With DFT-r2SCAN, we obtain for Sr2Ni5Si4 [C2/m, No. 12] an incompressibility of 74 GPa.
With DFT-r2SCAN, we obtain for Mn3GeC [Pm-3m, No. 221] a n(Mn 3d) per atom summed over filled states of 5.6, an occupied Mn 3d band center relative to the Fermi level of -2.93 eV, a n(Ge 4s) per atom summed over filled states of 1.6, an occupied Ge 4s band center relative to the Fermi level of -9.28 eV, a n(Ge 4p) per atom summed over filled states of 3.3 and an occupied Ge 4p band center relative to the Fermi level of -3.69 eV.
With DFT-r2SCAN, we obtain for CuGeSiP3 [Cm] an imaginary dielectric function ε2 (interband only) at 0.5 eV of 0.91, an imaginary dielectric function ε2 (interband only) at 0.75 eV of 0.90, an imaginary dielectric function ε2 (interband only) at 1 eV of 1.7, an imaginary dielectric function ε2 (interband only) at 1.25 eV of 1.6, an imaginary dielectric function ε2 (interband only) at 1.5 eV of 1.8 and an imaginary dielectric function ε2 (interband only) at 2 eV of 4.6.
Calculations on PaHSe [P-6m2, No. 187] with DFT-r2SCAN yield a net magnetic moment μ of 0.0 Bohr magnetons per atom.
Calculations on K2AgPdF6 [Fm-3m] with DFT-r2SCAN yield a mean Bader atomic volume of potassium of 20.5 Å³, a mean Bader atomic volume of silver of 15.7 Å³, a mean Bader atomic volume of palladium of 12.7 Å³ and a mean Bader atomic volume of fluorine of 15.0 Å³.
Calculations on BiSCl [Pnma, No. 62] with DFT-HSE06 yield a computed smallest direct band-gap energy Eg,dir of 2.62 eV, a computed Eg^SOC of 1.84 eV and a computed smallest direct gap including spin–orbit coupling (SOC) of 1.84 eV. Experiment gives BiSCl (Pnma) a band gap of 1.89 eV (SbSI type).
Calculations on C2H8NO6P [P21/c, No. 14] with r2SCAN+rVV10 yield a me* of 39.00 m_0.
Calculations on SrMnFeAs2 [I-4m2, No. 119] with DFT-r2SCAN yield a net magnetic moment μ of 0.0 Bohr magnetons per atom.